First-principles data

scandium digermanide in Cmcm by r²SCAN => G 60 GPa, E-modulus 147 GPa
In1 Mn2 N1 in P6$_{3}$/mmc, compare: mixture by PBEsol against the same mixture relaxed again => PBEsol energy relative to the mixture of competing phases 46 meV atom⁻¹
Se4 Ta1 W1 in P$\bar{3}$m1 by rVV10 => mass density 8.52 g/cc, ΔE vs. competing phases 26 meV atom⁻¹, N(E$_{F}$) 0.30 per eV per atom [lab value: W0.50Ta0.50Se2 (alloy, CdCl2 type, R-3m): density = 8.999 g/cm³ (powder, X-ray density)]
B4 Ti1 W2 (112) in P4$_{2}$/mmc by r²SCAN => work function φ 4.59 eV
Ca1 Ga1 Ge1 O6 Y1 in I4$_{1}$/a by r2SCAN+rVV10 => average volume per atom 12.2 Å³/atom
Na6Ca(SO4)4 in P-1 by r2SCAN+rVV10 => calculated band gap 6.13 eV
N18 Nb35 W1 (20$\bar{1}$) in Cm by r²SCAN => surface energy γ 2.60 J/m²
Ga2Si5O13 in C2/c, interstitial H by the study of a defect in HSE06 (with r2SCAN+rVV10's lattice and size correction) => interstitial H donor level below the CBM (HSE06) 1.49 eV, HSE06 acceptor ionisation energy of the defect, measured from the top of the valence band 5.26 eV, min(E$_{T}$ − E$_{V}$, E$_{C}$ − E$_{T}$) for the deepest defect level in HSE06 1.49 eV, HSE06 defect formation energy of interstitial hydrogen in the +1 charge state (Fermi level at the VBM, H$_{2}$ gas reservoir) -1.92 eV
Sn3 Zn1 Zr5 in P6$_{3}$/mcm by r2SCAN, Reuss's bound at 300 K => r2SCAN-calculated K$_{Reuss}$ at 300 K 110.9 GPa
Cu4 Dy1 Pd1 in F$\bar{4}$3m by r²SCAN => mass density 10.15 g/cc, ΔE vs. competing phases -30 meV atom⁻¹, N(E$_{F}$) 0.62 per eV per atom
titanium oxysulfate (101) in Pnma by r²SCAN => surface energy γ 0.42 J/m²
Al2 As3 Ga1 Ge1 Si1 (11$\bar{2}$6) in R3m by r²SCAN (remark: may be polar) => surface energy γ 1.03 J/m²